According to r²SCAN+rVV10, tetrakis(ethylmethylamido)hafnium adsorbed on bare C54-TiSi2(001) (1.57 nm² cell) (remark: includes a rearrangement of the surface; the slab has a lower form) has a shortest adsorbate–surface N–Ti distance (N of the adsorbate, Ti of the surface) of 2.12 Å, a shortest adsorbate–surface Hf–Si distance (Hf of the adsorbate, Si of the surface) of 2.88 Å, a maximum Hf-N bond elongation upon adsorption of 17 % and a Bader charge of the adsorbate of -0.27 e.

At the HSE06 hybrid DFT level, a Ga DB backed by three N atoms near the interface of SiO2 with the polar faces of GaN (0.7 Å into the GaN from interface 1, the Ga face, (0001), of GaN against SiO2, total charge +1, reaction: Ga-H + H on an anion → bare Ga + H2) (remark: one path at one site in one model; an end point may not be fully relaxed; not checked against measurements) shows a ΔE‡ (forward) of 0.54 eV.

At the CCSD(T)//ωB97X-D3(BJ) level, the ionizing electron–Fe(O2CH) collision yielding neutral Fe, a rearranged O2CH cation and 2 free electrons in the gas phase (remark: not checked against measurements; a ground state's spin is unsure) shows a thermochemical onset at 0 K of 11.36 eV.

According to HSE06 hybrid DFT, an osmium dopant on a zirconium site in monoclinic ZrO2 (P21/c) (M_tot = 1 μ_B at q = -1, M_tot = 0 μ_B at q = -2) (remark: such energies were too low in their lab check) has an E_abs for electron photoemission to the conduction band from q = -2 (vertical) of 2.00 eV.

According to RPBE ΔSCF on r²SCAN+rVV10 geometries, an Al atom (in C4H10AlO; bonded to O and C, and to Ni and Si of the surface) of reacted AlMe2(OiPr) (split into C4H10AlO (on Ni and Si) and CH3 (on Si)) on bare (010) surface of NiSi (space group Pnma, b < a and b < c) (adsorption density 0.44 nm⁻²) (remark: not checked against measurements; the thin slab distorts; the surface is metastable, as it has a lower form; other products may be lower) has a core-level Al 2p3/2 binding-energy shift (relative to Al bonded to O and 2 C in gaseous AlMe2(OiPr), after adding the adsorbate-free surface's work function) of -1.91 eV.

According to DD-PBE0 on HSE06 geometries, a pair made of a vacancy on the carbon sublattice and a fluorine dopant on a carbon site in 4H-SiC (polytype: 4H, charge: +2, electron spin: 1/2, sites: quasi-cubic C + quasi-cubic C, symmetry: ~C1) has a total spin population on the C atoms of 0.34 electrons, a total spin population on the F atoms of 0.00 electrons and a total spin population on the Si atoms of 0.66 electrons.

According to one-shot HSE06 on r²SCAN+rVV10 orbitals and geometries, a free-standing (210) film of 14 cation layers cut from rock salt (Fm-3m) MgO (bare) (remark: this method missed its lab check; the k-mesh can miss a band edge) has an E_vac − E_VBM(bulk) averaged over both surfaces of 6.38 eV.

According to a collision-limit estimate on ωB97M(2)//PBE0-D3(BJ), the gas-phase reaction AuMe(thf) → AuMe + THF (thf: tetrahydrofuran) (remark: not checked against measurements) has an upper bound on log10(k∞/s⁻¹) at 200 °C of 7.1, an upper bound on log10(k∞/s⁻¹) at 300 °C of 8.9 and an upper bound on log10(k∞/s⁻¹) at 400 °C of 10.2.

At the RPBE//rev-vdW-DF2 level, *SiI2N(CH3)2 → *N(CH3)2 + *SiI2 on the Si-terminated (112) facet of tetragonal-phase WSi2 shows a forward barrier Ea,fwd, referenced to the adsorbed reactant of 0.09 eV.

At the transition-state theory on ωB97M-V//r²SCAN+rVV10 level, the reaction N-H* + Hf(NEtMe)4 → N-Hf(NEtMe)3* + HNEtMe (first ligand exchange) on NH2-terminated α-cristobalite SiO2(101) surface (4.9 groups per nm²) (lateral cell area of 1.63 nm²) (remark: r2SCAN+rVV10 missed its lab check on barriers; the surface is metastable, as it has a lower form) shows a log k (base 10, s⁻¹) referenced to the adsorbed state, T = 100 °C of 4.6, a log k (base 10, s⁻¹) referenced to the adsorbed state, T = 200 °C of 6.3, a log k (base 10, s⁻¹) referenced to the adsorbed state, T = 300 °C of 7.3 and a log k (base 10, s⁻¹) referenced to the adsorbed state, T = 400 °C of 8.1.

At the r²SCAN+rVV10 level, layered hexagonal Al0.67Sc0.33N alloyed with La (16.7% of the cation sublattice), flat layers imposed (lattice-matched in plane to wurtzite (0001), biaxially strained by +1%, one SQS supercell (Al24Sc16La8N48)) shows an effective coordination number of Al of 3.6, a mean bond length at Al sites of 1.897 Å, an effective coordination number of Sc of 4.3, a mean bond length at Sc sites of 2.104 Å, an effective coordination number of La of 4.3 and a mean bond length at La sites of 2.356 Å.

At the r²SCAN-D4//PBE0-D3(BJ) level, the gas-phase reaction AlMeCl2 → AlCl2 + Me (remark: not checked against measurements) shows a bond dissociation enthalpy at 298 K of 323.3 kJ/mol.

According to r²SCAN with half a core hole, an O atom (neighbours Zn at 1.91 Å (which has 4 O), Zn at 1.95 Å (4 O), In at 2.09 Å (6 O)) in amorphous In-Zn-O with In:Zn = 1:1 (melt-quench model no. 2, without defects, 1 eV smearing, energy calibration from the experimental ZnO peak position) (remark: such values missed their lab check; a learned potential made the glass) has an onset energy of the oxygen K-edge NEXAFS spectrum at the 0.25 Mb level of 531.15 eV, a centre of gravity of the oxygen K-edge X-ray absorption spectrum over 528–548 eV of 538.55 eV, an E_peak (O K-edge XAS, peak 1 of 4) of 533.9 eV, a position of the 2nd of 4 oxygen K-edge absorption peaks of 537.1 eV, a photon energy at the 3rd of 4 O K-edge absorption maxima of 540.9 eV and a location of the 4th of 4 maxima in the O K-edge absorption cross-section of 546.5 eV.

At the RPBE on r²SCAN+rVV10 geometries level, one zinc atom on an unsupported, defect-free monolayer of 1T-HfS2 (remark: the same calculation in r2SCAN+rVV10 missed its lab check; may not be converged) shows a saddle-point energy for passing through, measured from the free-atom limit of 3.83 eV.

At the transition-state theory on PBE0-D3(BJ) with Lindemann falloff level, the gas-phase reaction cyclo[C(CH2CH3)(SiCl3)CHCHCHCH] → cyclo[C(CHCH3)CHCHCHCH] + SiHCl3 (remark: the same calculation in ωB97M-V missed its lab check on main-group rates) shows a log10 of the rate coefficient in s⁻¹ at 300 °C with N2 as bath gas at 100 Pa of -14.0.

At the DFT (PBEsol) level, the Σ33 (225)[1-10] symmetric tilt grain boundary in diamond-cubic Si (remark: not checked against measurements) shows a work of separation, W_sep of 2.41 J m⁻².

According to HSE06 hybrid DFT, monoclinic (P21/c) Hf0.5Zr0.5O2 with Er on 6.25% of the cation sites and compensating vacancies on 1.56% of the O sites (stress-free, one quasi-random Hf15Zr15Er2O63 cell) (remark: not checked against measurements) has a one third of the trace of the optical dielectric tensor of 4.32.

At the harmonic transition-state theory on optB88-vdW//rev-vdW-DF2 level, the H-transfer step NH3(ad) + hfac(ad) → NH2(ad) + hfacH(ad) on the (211) facet of Ir (Hhfac: hexafluoroacetylacetone (enol), hfac: hexafluoroacetylacetonate) (remark: the same calculation in rev-vdW-DF2 missed its lab check on barriers; a lower minimum lies just before the saddle) shows a 200 °C forward rate constant per site at unit coverages, log10(k/s⁻¹) of 0.7, a 300 °C forward rate constant per site at unit coverages, log10(k/s⁻¹) of 2.7 and a 400 °C forward rate constant per site at unit coverages, log10(k/s⁻¹) of 4.2.

According to r²SCAN+rVV10, a substrate-free HfO2 film with a thickness of 8 cation layers, cut parallel to the (011) plane of the polar Pca21 crystal (polarization along c, NH substituted for O on both surfaces, 3 per surface per 37 Å² cell) (remark: not checked against measurements) has a relaxation of the metal-layer spacing d_1,2 compared with the bulk crystal (first layer on the positive side of the polarization) of -15.6 %, a relaxation of the metal-layer spacing d_2,3 compared with the bulk crystal (first layer on the positive side of the polarization) of 4.7 %, a relaxation of the metal-layer spacing d_3,4 compared with the bulk crystal (first layer on the positive side of the polarization) of 7.1 %, a relaxation of the metal-layer spacing d_4,5 compared with the bulk crystal (first layer on the positive side of the polarization) of -3.9 %, a relaxation of the metal-layer spacing d_5,6 compared with the bulk crystal (first layer on the positive side of the polarization) of -0.3 % and a relaxation of the metal-layer spacing d_6,7 compared with the bulk crystal (first layer on the positive side of the polarization) of 4.8 %.

According to ωB97X-D3(BJ), gaseous HfCl2(OH)⁻ (singlet, anion of: dichloro(hydroxo)hafnium) has a Hf partial atomic charge (Hirshfeld) of 0.01 e, a Hirshfeld partial charge on each chlorine atom of -0.35 e and a hydroxo ligand Hirshfeld charge q(OH) of -0.31 e.

According to r2SCAN meta-GGA, an O atom (bonded to 1 In, 1 Ga and 1 Zn; 3.62 Å from the defect) at an O vacancy holding two H (charge 0; as two H on metals; the missing O was bonded to 3 Zn; nearest metals Zn at 1.6 Å, Zn at 2.1 Å, Zn at 2.3 Å, Zn at 3.1 Å and In at 3.7 Å) in amorphous InGaZnO4 generated with a cooling rate of 270 K/ps (remark: such values missed their lab check; a learned potential made the glass) has a C_Q(¹⁷O) of 3.54 MHz and a quadrupolar asymmetry parameter ηQ of 0.14.

At the r2SCAN meta-GGA level, a Si dangling bond back-bonded to three Si atoms near the HfSiO4/Si(001) interface (0.6 Å into the Si from interface 1, the upper (001) face of Si against HfSiO4, total charge 0, reaction: Si• + H2O → Si-OH + H) (remark: one path at one site in one model; the released atom ends up bonded, not free; an end point may not be fully relaxed; more than one step, with one saddle converged; the path dips below its start; the path dips below its end; the reactants have a lower arrangement; the products have a lower arrangement; only H's modes are counted; not checked against measurements) shows a zero-point energy correction to the forward activation energy, with hydrogen of -0.229 eV, a ZPE correction to the forward barrier (D) of -0.162 eV, a zero-point shift of the backward barrier, protium of -0.060 eV, a ΔZPE‡_rev (D) of -0.042 eV, a reaction-energy shift from zero-point motion for ¹H of -0.170 eV and a ΔE_ZPE (reaction, D) of -0.120 eV.

According to r²SCAN molecular dynamics, the recoil ejection of N from the surface of AlN(10-10) surface without adsorbates (kick 50° from the outward normal at a random open azimuth to the N atom, which has 3 N-Al bonds to the surface and is outermost, 0.93 nm² cell at 0 K) (remark: not checked against measurements) has a threshold recoil energy of 10.3 eV and a threshold recoil energy as a multiple of the removal energy without relaxation of 1.15.

According to RPBE on rescaled r²SCAN geometries, a free-standing 0.2 nm thick (110) film of NiAl (Pm-3m) (1 ML thick) has a density of states at the Fermi level of 0.552 states/(eV atom).

At the r2SCAN meta-GGA level, oxygen vacancy with incorporated hydrogen near the interface between amorphous HfO2 and the amorphous In2O3 beneath it (5.4 Å from interface 1 on the amorphous HfO2 side) (remark: one site in one model; one charge is only metastable; the passivant doesn't stay bonded at the defect; includes a wider rearrangement of the stack; the same calculation in HSE06 missed its lab check) shows a (+3/+1) charge transition level above the VBM of amorphous In2O3 of 2.41 eV.

At the optB88-vdW//rev-vdW-DF2 level, the reaction RhCp(CO)2(g) + 17/6 H2(g) → Rh(s) + 2/3 CpH(g) + 2 CO(g) + 5/3 CH4(g) (remark: this method missed its lab check, putting depositions too far uphill) shows a ΔEel for the reaction of -0.73 eV, a ΔG_rxn (200 °C, each gas at 1 bar) of -0.94 eV, a ΔG_rxn (300 °C, each gas at 1 bar) of -1.05 eV and a ΔG_rxn (400 °C, each gas at 1 bar) of -1.15 eV.

At the ωB97M(2)//PBE0-D3(BJ) level, the gas-phase reaction Zn(OH)2 → Zn(OH) + OH (remark: not checked against measurements) shows a bond dissociation enthalpy at 298 K of 415.2 kJ/mol.

At the r2SCAN meta-GGA level, Cl on O's site in bixbyite In2O3 (Ia-3) (charge +1) (remark: such values missed their lab check) shows a defect-induced change in the 1s binding energy of one oxygen atom 3.3 Å from the center of the defect (initial-state model, relative to the perfect crystal) of 0.46 eV, a defect-induced change in the 1s binding energy of one oxygen atom 3.4 Å from the center of the defect (initial-state model, relative to the perfect crystal) of 0.34 eV, an initial-state O 1s core-level binding-energy shift relative to the perfect crystal, averaged over 2 atoms 3.6 Å from the defect center of 0.41 eV, a defect-induced change in the 1s binding energy of one oxygen atom 4.3 Å from the center of the defect (initial-state model, relative to the perfect crystal) of 0.57 eV and a defect-induced change in the 1s binding energy of one oxygen atom 4.5 Å from the center of the defect (initial-state model, relative to the perfect crystal) of 0.52 eV.

According to r²SCAN+rVV10, one He atom on free-standing graphene with a divacancy whose 4 rim atoms are replaced by N (at the maximum of the minimum-energy path through the sheet) has a distance along the surface normal from the sheet mid-plane of 0.00 Å, a lateral offset from the center of the defect of 0.00 Å, a Bader effective charge of He of -0.03 e, a shortest guest–sheet He–N distance of 2.02 Å, a pore dilation (average lateral displacement of the closest sheet atoms away from the guest species) of 0.05 Å and a maximum atomic displacement in the sheet of 0.29 Å.

According to r²SCAN (VASP), Rh on Al's site at the intrinsic stacking fault on (111) in Al (Fm-3m) has a QTAIM charge of Rh in the site adjacent to the fault plane of -2.7 e, a distance from Rh on the site closest to the fault plane to its nearest Al neighbor of 2.704 Å, a Rh off-site displacement (site nearest the fault plane) of 0.07 Å, a QTAIM charge of Rh at a site remote from the fault of -2.8 e, a smallest rhodium–aluminum separation well away from the fault of 2.757 Å and an off-center displacement of Rh far from the fault of 0.00 Å.

According to rev-vdW-DF2 on r²SCAN+rVV10 geometries, the reaction Si-Si + H2 → Si-H + H-Si of one molecule with one Si-Si bond in amorphous SiC:H with a hydrogen content of 42 at.% (simulation cell Si40C44H60) (selected typical bond: 2.41 Å, target Si coordination: 3 C and 1 Si, leaving Si coordination: 3 C and 1 Si, angles to the bond at the leaving atom: 100°, 104°, 118°) (remark: barely checked against measurements; the glass is a bond-switching model; other bonds change too; probably about 0.2 eV too low, to judge by coupled cluster on molecules; the highest of 4 saddles; the molecule is no longer intact at the start; the search may have missed a lower form) has an activation energy relative to the molecule's lowest-energy state next to the bond of 2.05 eV.

At the rev-vdW-DF2 level, CH4 adsorbed on the Al-terminated θ-CuAl2(001) surface (remark: this method missed its lab check) shows an adsorption energy (negative values indicate binding) of -0.12 eV.